Simulation summary

crystal, symmetry, functional, result
TlInS, P21/m, r2SCAN+rVV10, states at the Fermi level per eV per atom of its element (Tl 6s) 0.002; states at the Fermi level per eV per atom of its element (Tl 6p) 0.013; states at the Fermi level per eV per atom of its element (In 5s) 0.005; states at the Fermi level per eV per atom of its element (In 5p) 0.010; states at the Fermi level per eV per atom of its element (S 3p) 0.003
TmCuSn, P63/mmc, r2SCAN meta-GGA, states at the Fermi level per eV per atom of its element (Tm 5d) 0.53; states at the Fermi level per eV per atom of its element (Cu 3d) 0.088; states at the Fermi level per eV per atom of its element (Sn 5s) 0.009; states at the Fermi level per eV per atom of its element (Sn 5p) 0.16